DFT results

At the DFT (PBEsol) level, the (010) surface of LiAgTa2Te6 [C2/m, #12] (5.5-Å-thick slab) shows a surface energy per unit area of 0.77 J/m².
At the DFT (r2SCAN) level, the (110) surface of rutile GeO2 [P42/mnm] (6.3 Å film) (remark: doubtful: it includes the strain energy of another functional's geometry) shows a surface energy per unit area of 0.96 J/m².